Calculated properties

Crystal, Symmetry, Case, Theory, Defect formation energy [eV]
YMn2Al5, I4/mmm, "neutral Mn vacancy, 32-atom cell, from the pure elements", r2SCAN, 1.4
La9In3C2, P-3m1, "neutral In interstitial, 28-atom cell, from the pure elements", PBEsol, 1.2